* SnCdS2 (P3m1): HSE06 (remark: without LO-TO splitting) ω_max(Γ) 294 cm⁻¹
* Cs2GeCl5Br (I4mm), -0.8% axial strain in the [110] direction: HISS (remark: without LO-TO splitting) ω_max(Γ) 320 cm⁻¹